Simulation summary

Formula; Symmetry; System; Method; D(E) averaged from about 0.2 eV below to about 0.2 eV above EF [states/eV per atom]
TaCo₄Al₅; P4/mmm; (101) slab, d_slab = 8.3 Å; vdW-DF; 0.693